substitutional P on Si sites at the (101) twin boundary of C54-TiSi2, 0.80 nm² of boundary area per solute atom, cell axes in order of increasing length a, b, c; r2SCAN meta-GGA (remark: not checked against measurements); solute binding energy at the most stable site relative to a substitutional site in bulk TiSi2, negative if bound 0.10 eV
substitutional P_Ti at the coincidence-site interface of C54-structure TiSi2(001) with bcc-Ta(110), substituting on the most open Ti site, one solute atom per 1.18 nm², matched at 6:15 surface cells, rotated by 10.7°, Ta strained by 1.6% and 0.2%, with a the shortest axis and c the longest; r2SCAN meta-GGA (remark: not checked against measurements; an idealized interface, with no sites tried inside the Ta); solute binding energy relative to a substitutional site in bulk TiSi2, negative if bound -3.48 eV
Si-site W at the coherently matched interface of TiSi2(001) (C54 structure) with SiO2(0001) (α-quartz, O termination), solute coverage of one atom per 0.59 nm², surface unit cells matched 1:1, relative rotation 0.1°, -2.9% and -3.4% strain on SiO2, a < b < c setting; RPBE (remark: not checked against measurements; an idealized interface, with no sites tried inside the SiO2); solute binding energy at the most stable site relative to a substitutional site in bulk TiSi2, negative if bound -1.21 eV
substitutional W on a Si site at the C54 TiSi2(001)/Si-terminated 3C-SiC(111) coincidence interface, substituting on the most compressed Si site, one solute atom per 0.59 nm², matched at 3:7 surface cells, rotated by 10.7°, SiC strained by 1.6% and 1%, with a the shortest axis and c the longest; r2SCAN meta-GGA (remark: not checked against measurements; an idealized interface, with no sites tried inside the SiC); solute binding energy relative to a substitutional site in bulk TiSi2, negative if bound -1.77 eV
Si→B substitution at the coincident-site-lattice interface of C54 TiSi2(001) and 2H (wurtzite) AlN(000-1) with N termination, replacing Si 2.9 Å from the interface plane, one solute atom every 0.79 nm², surface cells coinciding 4:9, rotation angle 0.1°, AlN strained 2.5%/1.9%, a-shortest, c-longest axis setting; r2SCAN meta-GGA (remark: not checked against measurements; an idealized interface, with no sites tried inside the AlN; it has split into two defects; the solute relaxes over 1 Å off that site); solute binding energy relative to a substitutional site in bulk TiSi2, negative if bound -1.43 eV